crystal; system; theory; remark; result
gas-phase protolysis Ru(dmpd)2 + HI → Ru(dmpd)I + Hdmpd; Hdmpd: 2,4-dimethyl-1,3-pentadiene, dmpd: 2,4-dimethylpentadienyl; PBE0-D3(BJ)//ωB97X-D3(BJ); the same calculation in ωB97M-V missed its lab check on activation energies; transition-state enthalpy at 298 K (relative to the separated reactants, singlet path, step 1 of 2) -6.8 kJ/mol
gas-phase ligand exchange Sc(Me-amd)Cp2 + SiH3N(CH3)2 → Sc(N(CH3)2)Cp2 + SiH3N(C(CH3)(NCH3))(CH3); Me-amd: N,N'-dimethylacetamidinate; ωB97M-V//ωB97X-D3(BJ); not checked against measurements; transition-state enthalpy at 298 K (relative to the separated reactants, singlet path, step 1 of 2) 30.6 kJ/mol
gas-phase protolysis Ru(CH3)Cp(CO)2 + CH3OH → Ru(CH3O)Cp(CO)2 + CH4; -; ωB97M-V//ωB97X-D3(BJ); this method missed its lab check on activation energies; transition-state enthalpy at 298 K (relative to the separated reactants, singlet path, step 1 of 2) 152.2 kJ/mol
homogeneous gas reaction in which Ru(CH₂CHCH₂)₂ oxidatively adds Si₂H₆ to afford Ru(CH₂CHCH₂)₂(SiH₃)₂; -; PBE0-D3(BJ)//ωB97X-D3(BJ); the same calculation in ωB97M-V missed its lab check on activation energies; transition-state enthalpy at 298 K (relative to the separated reactants, singlet path, step 2 of 2) -129.2 kJ/mol